Within r²SCAN+rVV10 shifted to the HSE06 gap, Ba2OBr2 [No. 72] is found to have a threshold energy for direct absorption of 1 per micrometer of 5.03 eV, a calculated absorption edge offset above Eg of 0.61 eV, a threshold energy for direct absorption of 10 per micrometer of 6.05 eV, an optical absorption coefficient for vertical transitions at a wavelength of 589 nm of 0.00 per μm and a limiting efficiency of a 0.5-micrometre-thick solar cell based on the direct absorption spectrum of 0.0 %.

Within r²SCAN+rVV10, Pa2H2SeS2 [No. 166] is found to have a formation energy from the elements of -1.36 eV/atom.

Rb5CmO4 [No. 59] was studied in r²SCAN+rVV10, where its formation energy from the elements equals -1.79 eV/atom.

Within r²SCAN+U+rVV10, Ag3WCl8 [No. 21] is found to have a hole effective mass along b of 1.1 m_e and a hole mass parallel to the c-axis of 2.3 m_e.

Ca2MgPd4As3 [No. 115] was studied in DFT-r2SCAN, where its electric field gradient (EFG) Vzz at calcium nuclei equals 1.05 ×10²¹ V/m², its (Vxx − Vyy)/Vzz at the Ca site equals 0.84, its magnitude of CQ(Ca) equals 1.04 MHz, its highest NQR transition frequency for Ca equals 0.206 MHz and its electric field gradient (EFG) Vzz at magnesium nuclei equals -0.02 ×10²¹ V/m².

In2GaCrO6 [No. 146] was studied in r²SCAN+U, where its shear modulus equals 87.5 GPa, its elastic modulus (E) equals 228 GPa, its transverse contraction ratio equals 0.30, its density equals 6.76 g/cm3, its K equals 188 GPa and its universal anisotropy index (5G_V/GR + KV/KR − 6) equals 0.21.

YInSnCl6 [No. 149] was studied in r²SCAN+SOC, where its valence-band spin splitting equals 5 meV, its VB spin-splitting coefficient α equals 0.06 eV Å and its SOC-induced conduction-band spin splitting equals 220 meV.

Within DFT-r2SCAN, Ca2IrPt3Sn4 [No. 115] is found to have an interband imaginary permittivity ε″ at 0.5 eV of 48, an interband imaginary permittivity ε″ at 0.75 eV of 39, an interband imaginary permittivity ε″ at 1 eV of 37, an interband imaginary permittivity ε″ at 1.25 eV of 32, an interband imaginary permittivity ε″ at 1.5 eV of 25 and an interband imaginary permittivity ε″ at 2 eV of 16.

Ni3MoTe4 [No. 215] was studied in DFT-r2SCAN, where its reflectance at a wavelength of 450 nm equals 39 %, its reflectance at a wavelength of 550 nm equals 49 %, its reflectance at a wavelength of 633 nm equals 48 % and its reflectance at a wavelength of 650 nm equals 47 %.

Mg2Pd3Pt4 [No. 12] was studied in DFT-r2SCAN, where its interband imaginary permittivity ε″ at 0.5 eV equals 88, its interband imaginary permittivity ε″ at 0.75 eV equals 64, its interband imaginary permittivity ε″ at 1 eV equals 51, its interband imaginary permittivity ε″ at 1.25 eV equals 42, its interband imaginary permittivity ε″ at 1.5 eV equals 37 and its interband imaginary permittivity ε″ at 2 eV equals 26.

Within DFT-r2SCAN, Ce3Mn2N6 [I4/mmm] is found to have a mean atomic volume of 12.4 Å3/atom.

K3PtH5 [No. 127] was studied in DFT-r2SCAN, where its electron effective mass in the ab plane equals 1.2 m_e and its electron effective mass along the c axis equals 1.2 m_e.

zirconyl sulphate [No. 62] was studied in r²SCAN shifted to the HSE06 gap, where its threshold energy for direct absorption of 1 per micrometer equals 5.40 eV, its calculated absorption edge offset above Eg equals 0.02 eV, its threshold energy for direct absorption of 10 per micrometer equals 5.44 eV, its optical absorption coefficient for vertical transitions at a wavelength of 589 nm equals 0.00 per μm and its limiting efficiency of a 0.5-micrometre-thick solar cell based on the direct absorption spectrum equals 0.0 %.

Within r²SCAN+U, 2H-BaNiO3 [P63/mmc] is found to have a bulk/shear modulus ratio of 3.36, a longitudinal sound velocity vL of 4.75 km/s, a shear-wave speed cs of 2.19 km/s, a mean sound velocity vm of 2.47 km/s, a Debye temperature (ΘD) of 311 K and a minimum phonon thermal conductivity of 0.91 W/mK.

Within DFT-r2SCAN, Sc2HfNi [No. 63] is found to have a Sc 3d partial density of states at the Fermi level per eV per Sc atom of 0.90, a Hf 5d partial density of states at the Fermi level per eV per Hf atom of 1.01 and a Ni 3d partial density of states at the Fermi level per eV per Ni atom of 0.51.

Nb3Te4 [No. 12] was studied in DFT-r2SCAN, where its elastic constant C46 equals 9.4 GPa.

Nb2VRu3 [No. 51] was studied in DFT-r2SCAN, where its ε1 at 633 nm equals 7.8 and its imaginary part of the relative permittivity at 633 nm equals 39.

Within r²SCAN+rVV10, hexagonal zinc thioindate [No. 164] is found to have a Zn 3d electron count per atom (filled states) of 10, an occupied Zn 3d band center relative to the valence band maximum of -6.02 eV, an In 5s electron count per atom (filled states) of 0.9, an occupied In 5s band center relative to the valence band maximum of -6.86 eV, an In 5p electron count per atom (filled states) of 1.5 and a S 3p electron count per atom (filled states) of 4.8.

Within DFT-r2SCAN, Y2PdGa12 [No. 125] is found to have a nearest-neighbour Ga–Ga distance of 2.41 Å, a Pd–Ga nearest-neighbor distance of 2.54 Å and an Y–Ga nearest-neighbor distance of 3.14 Å.

scandium sesquiselenide [No. 166] was studied in r²SCAN+rVV10, where its Sc–Se nearest-neighbor distance equals 2.60 Å.

LaAgGeTe3 [P21/m] was studied in r²SCAN+rVV10, where its electric field gradient (EFG) Vzz at silver nuclei equals 1.81 ×10²¹ V/m², its (Vxx − Vyy)/Vzz at the Ag site equals 0.13, its electric field gradient (EFG) Vzz at lanthanum nuclei equals 5.47 ×10²¹ V/m², its (Vxx − Vyy)/Vzz at the La site equals 0.82, its magnitude of CQ(La) equals 27.3 MHz and its highest NQR transition frequency for La equals 5.42 MHz.

Within r²SCAN+rVV10 shifted to the HSE06 gap, Fr4PoS [No. 123] is found to have a calculated absorption edge offset above Eg of 0.61 eV, a threshold energy for direct absorption of 10 per micrometer of 3.08 eV, an optical absorption coefficient for vertical transitions at a wavelength of 589 nm of 0.30 per μm and a limiting efficiency of a 0.5-micrometre-thick solar cell based on the direct absorption spectrum of 13.4 %.

GdAuAs2 [No. 62] was studied in DFT-r2SCAN, where its Gd 5d partial density of states at the Fermi level per eV per Gd atom equals 0.073, its Gd 4f partial density of states at the Fermi level per eV per Gd atom equals 0.021, its Au 5d partial density of states at the Fermi level per eV per Au atom equals 0.033, its As 4s partial density of states at the Fermi level per eV per As atom equals 0.010 and its As 4p partial density of states at the Fermi level per eV per As atom equals 0.12.

Within DFT-r2SCAN, Eu6CrSi2S14 [No. 143] is found to have a bulk resistivity times mean free path along the axis where the product is largest of 146 ×10⁻¹⁶ Ω m² and a spin polarization P of the electric current of 100 %.